First-principles data

gaseous LaPhCl2, name: dichloro(phenyl)lanthanum
functional: G0W0@ωB97X-D3(BJ)//ωB97X-D3(BJ)
remark: not checked against measurements
binding energy of occupied level 1 (counted from the highest, with levels of like energy grouped): 9.1 eV
binding energy of occupied level 2 (counted from the highest, with levels of like energy grouped): 9.4 eV
binding energy of occupied level 3 (counted from the highest, with levels of like energy grouped): 9.6 eV
binding energy of occupied level 4 (counted from the highest, with levels of like energy grouped): 11.0 eV
binding energy of occupied level 5 (counted from the highest, with levels of like energy grouped): 11.2 eV
binding energy of occupied level 6 (counted from the highest, with levels of like energy grouped): 11.4 eV

MoSi2 (space group I4/mmm), Be on Mo's site, rich limits set by the pure elements or spontaneous vacancies, ignoring other compounds
functional: RPBE on r²SCAN geometries
remark: not checked against measurements; may not be converged with the cell's size
solution energy (Mo-rich, Be from bulk Be): 3.74 eV
solution energy (Si-rich, Be from bulk Be): 2.36 eV

ZB indium phosphide, P-on-In antisite defect (P_In), charge +1, spin 1/2, about C3v symmetry, nucleus: In with 4 P at 2.54 to 2.61 Å, 6.44 Å from the atom with the most spin, mean of 3 alike
functional: HSE06
remark: its structure isn't quite that of the measured centre
net spin on the atom (in its Voronoi cell): 0.015 electrons
net s spin on the atom (in its PAW sphere): 0.004 electrons
net p spin on the atom (in its PAW sphere): 0.006 electrons
net d spin on the atom (in its PAW sphere): 0.003 electrons

monolayer In₂S₂Se in the α-In₂Se₃ structure with atomic sequence S–In–S–In–Se from bottom to top, the polar form is the one with its fourfold metal below, in the reversed form with its fourfold metal above, on the polar form's lattice
functional: r2SCAN
remark: not checked against measurements
energy relative to the polar form: -1.00 meV per 5-atom cell
electrostatic potential step (vacuum above minus below): 1.703 V

reaction Rh(acac)(CO)₂* → Rh(CO)₂* + acac* on Rh(211) precovered with 7.9 NH per nm², 1.78 nm² cell, acac: acetylacetonate
functional: harmonic transition-state theory on RPBE//rev-vdW-DF2
remark: DFT didn't follow the whole path; may be too fast, as any rise to the separated fragments isn't counted
log10 of the forward rate constant in s⁻¹ (200 °C): 1.0
log10 of the forward rate constant in s⁻¹ (300 °C): 3.3
log10 of the forward rate constant in s⁻¹ (400 °C): 5.0
log10 of the reaction probability per collision from the gas (300 °C, if the layer doesn't block it): -15.8

reaction Al(Me-amd)I2* → AlI₂* + Me-amd* on Al-terminated NiAl(100), Me-amd: N,N'-dimethylacetamidinate
functional: RPBE//rev-vdW-DF2
remark: the surface itself rearranges; only an estimate, as no saddle converged; further bonds break past the saddle
energy of the transition state relative to the gas-phase reactant: -0.39 eV

α-cristobalite SiO₂(101) with 4.9 single Si-OH groups per nm², etch step (*NH)(*O)2SiF + HF(g) + NH3(g) → (*O)2SiF2···*NH2 + NH3(g) (HF adding across the Si-N back bond, with NH3 as the proton's relay; NH in place of one of the site's O neighbours), 1.63 nm² cell
functional: transition-state theory on RPBE//r²SCAN+rVV10
remark: r2SCAN+rVV10 missed its lab check on barriers; a higher saddle may lie on the way; the saddle covers only a later part of the step; this method's largest rise lies between other states
log10 of the rate constant of crossing the barrier in s⁻¹ (from the adsorbed state, 25 °C): -1.0
log10 of the rate constant of crossing the barrier in s⁻¹ (from the adsorbed state, 250 °C): 4.8
log10 of the rate constant of crossing the barrier in s⁻¹ (from the adsorbed state, 600 °C): 7.9

vanadium aluminum carbide (V₂AlC) (space group P6₃/mmc), Y-for-Al substitution (Y_Al)
functional: r2SCAN
remark: not checked against measurements
solution energy (against bulk Y and bulk Al): 2.33 eV

Ge(111), with one H on each top Ge atom, etch step (*Ge)GeCl3 + HCl(g) → *GeH + GeCl4(g) (HCl breaking the last Ge-Ge back bond), 1.25 nm² cell
functional: HSE06-D3(BJ)//r²SCAN+rVV10
remark: its k-points omit Γ, so the gap may be too wide
calculated gap of the thin slab with its surface states (before the step): 1.82 eV
highest occupied level of the slab (before the step, relative to vacuum): -5.52 eV
lowest unoccupied level of the slab (before the step, relative to vacuum): -3.70 eV
calculated gap of the thin slab with its surface states (at the transition state): 1.22 eV
calculated gap of the thin slab with its surface states (after the step, with any gaseous product gone): 1.82 eV
highest occupied level of the slab (after the step, with any gaseous product gone, relative to vacuum): -4.87 eV

amorphous In-Ga-Zn oxide (In:Ga:Zn = 2:1:1), O atom (bonded to 1 In, 1 Ga and 1 Zn; 3.99 Å from the defect) at an O vacancy with one H 2.3 Å away (charge -1; as H on metal; the missing O was bonded to 1 In and 2 Ga; the metals nearest to the vacant site are Ga at 1.7 Å, In at 1.7 Å, Ga at 2.2 Å, Zn at 3.2 Å and In at 3.2 Å)
functional: r2SCAN
remark: such values missed their lab check; a learned potential made the glass; it may ionize in a larger cell; metals trap two of the electrons, and in HSE06 such forms are almost never as stable as charge +1
quadrupole coupling C_Q of ¹⁷O: 5.01 MHz
field-gradient asymmetry η: 0.73

reaction Al(CH3CH(CH2)CH3)2(CH3)* → Al(CH3CH(CH2)CH3)2* + CH3* on Al-terminated D023-ZrAl3(110)
functional: optB88-vdW//rev-vdW-DF2
remark: this method puts whole depositions too far uphill
reaction energy (each species adsorbed separately): -0.10 eV

diplatinum silicide (Pt₂Si) (space group I4/mmm), unsupported (101) film with a thickness of 2.96 nm, made, 27 atomic layers, both faces Pt-terminated and cut 0.82 Å above the next Si layer, 300 K, current along [010], by projection on atomic spheres
functional: r2SCAN
share of the ballistic conductance (layer 1 from the top, Pt): 5.9 %
share of the ballistic conductance (layer 2 from the top, Si): 1.2 %
share of the ballistic conductance (layer 3 from the top, Pt): 5.3 %
share of the ballistic conductance (layer 4 from the top, Pt): 5.0 %
share of the ballistic conductance (layer 5 from the top, Si): 0.9 %
share of the ballistic conductance (layer 6 from the top, Pt): 5.1 %